First-principles data

Formula, Symmetry, Method, Calculated band gap [eV]
MoTa₂Nb, "Fm3̄m, cubic", PBEsol+DMFT, 0.00